formula & case & method & remark & BE(Mo 3d5/2) relative to the Fermi edge with single-line experimental calibration [eV] & ΔE_B(Mo 3d5/2) relative to the substrate line [eV] & initial-state contribution to the Mo 3d5/2 core-level shift relative to the substrate peak [eV] & final-state relaxation term in BE(Mo 3d5/2) − BE(substrate Mo 3d5/2) [eV] \\
\hline
clean Mo(110) & surface Mo atom (bonded to 10 Mo, and to F of the adsorbate; level with the adsorbate-free surface's top heavy atom; one of 3 alike) beside reacted CF2 (split into CF (on Mo) and F (on Mo)), at a coverage of 0.89/nm² & r2SCAN ΔSCF on r2SCAN+rVV10 geometries & its lab check passed, but had no case like this; other products may be lower & 227.83 & -0.06 & 0.12 & -0.18 \\